DFT results

According to DFT (LDA), RuW (Pm3̄m, #221) (keeping the TiRu lattice) (remark: doubtful) has a largest atomic spin magnetic moment of 0.000 Bohr magnetons.